First-principles data

## monoclinic NiTeSe4 (space group C2/m, #12)
r2SCAN+rVV10 results
DOS at the Fermi level (SOC included): 0.46 per eV per atom

## (100) orthorhombic RhTiSi surface (space group Pnma, #62), Ti termination above Rh
r²SCAN results
tensile surface stress τ averaged over in-plane directions: -0.4 N/m